Within SG4, indium orthotantalate (No. 65) is found to have a lowest optical-branch frequency at the BZ center (negative for an imaginary mode) of 50.03 cm-1.